Calculated properties

single Rh adatom at a close-packed step on the Mo(110) surface; r²SCAN+rVV10 (remark: the slab's magnetism may be an artefact); shortest distance to an Mo atom at the bottom of the step 2.47 Å; Bader partial charge at the base of the step -0.74 e; Hirshfeld local magnetic moment magnitude at the bottom of the step 0.00 μ_B
isolated Ru adatom on 2 ML of pseudomorphic Mo on Ta(110); r²SCAN+rVV10 (remark: the added element's arrangement is assumed); nearest-neighbor Mo distance at the saddle point of the minimum-barrier hop 2.32 Å; perpendicular height at the transition state for the most favourable hop, referenced to the clean surface's highest atom 1.73 Å; atoms-in-molecules (AIM) charge at the saddle point of the minimum-barrier hop -0.58 e; abs(μ_spin) on the adatom (Hirshfeld, easiest-hop saddle) 0.42 μ_B
isolated Ru adatom on 2 ML of pseudomorphic Mo on W(110); r²SCAN+rVV10 (remark: the added element's arrangement is assumed); nearest-neighbour distance to Mo at the preferred adsorption site 2.36 Å; zad − z_top(clean) at the lowest-energy site 1.78 Å; Bader charge in the ground-state adsorption site -0.62 e; Hirshfeld spin moment (absolute value) of the adsorbed atom at its global-minimum adsorption site 0.00 μ_B
a single Mo adatom on one layer of pseudomorphic Mo on Ru(0001); r²SCAN+rVV10 (remark: the added element's arrangement is assumed); nearest-neighbour distance to Mo at the preferred adsorption site 2.43 Å; zad − z_top(clean) at the lowest-energy site 1.82 Å; Bader charge in the ground-state adsorption site -0.01 e; Hirshfeld spin moment (absolute value) of the adsorbed atom at its global-minimum adsorption site 0.00 μ_B
Au/β-Mo2N(001) (single adatom, clean surface); rev-vdW-DF2; nearest-neighbor Mo distance at the saddle point of the minimum-barrier hop 2.56 Å; perpendicular height at the transition state for the most favourable hop, referenced to the clean surface's highest atom 2.21 Å; atoms-in-molecules (AIM) charge at the saddle point of the minimum-barrier hop -0.46 e; abs(μ_spin) on the adatom (Hirshfeld, easiest-hop saddle) 0.00 μ_B